Formula  Space group  Method  Remark  Result
ordered In₀.₇₅Ga₀.₂₅Se₀.₅S₀.₅  No. 160  PBEsol+D3  -  lowest optical phonon at the zone centre (negative if imaginary) 28.46 cm⁻¹
Ba₂SrAs₂  No. 164  r2SCAN  -  lowest optical phonon at the zone centre (negative if imaginary) 70.64 cm⁻¹
BeHg₄S₄Se  No. 160  r2SCAN  doubtful: differences from other cells or methods may come from unequal k-meshes, smearings or other settings  lowest optical phonon at the zone centre (negative if imaginary) 11.22 cm⁻¹
CdI2-type HfSe₂  -  rVV10  -  lowest optical phonon at the zone centre (negative if imaginary) 83.18 cm⁻¹
Ba2CdCu  R3m  r2SCAN  -  lowest optical phonon at the zone centre (negative if imaginary) 40.15 cm⁻¹
In₅NAs₄  No. 44  r2SCAN  -  lowest optical phonon at the zone centre (negative if imaginary) 44.71 cm⁻¹
Cd₃BeS₂Se₂  No. 160  r2SCAN  -  lowest optical phonon at the zone centre (negative if imaginary) 27.33 cm⁻¹
Mg₃Au₂In  No. 123  r2SCAN  -  lowest optical phonon at the zone centre (negative if imaginary) 50.78 cm⁻¹
AgCu2PS4  I-42m  r2SCAN  -  lowest optical phonon at the zone centre (negative if imaginary) 35.16 cm⁻¹; mean lattice thermal conductivity at 300 K 1.282 W/(m K); lattice thermal conductivity across the c axis at 300 K 1.369 W/(m K); lattice thermal conductivity along the c axis at 300 K 1.108 W/(m K); mean lattice thermal conductivity at 300 K with a single isotope of each element 1.284 W/(m K)
AgAuSn₈  No. 21  PBEsol  -  lowest optical phonon at the zone centre (negative if imaginary) 24.75 cm⁻¹
Mg₂TiAl  No. 123  PBEsol  -  lowest optical phonon at the zone centre (negative if imaginary) 221.4 cm⁻¹; resistivity from phonons at 300 K (in the basal plane) 12.67 μΩ cm; resistivity from phonons at 300 K (along c) 19.45 μΩ cm; electron-phonon coupling constant λ 0.152; electrons' mean free path at 300 K 11.83 nm
Ag₃Ga  No. 221  vdW-DF3-opt1  -  lowest optical phonon at the zone centre (negative if imaginary) 87.53 cm⁻¹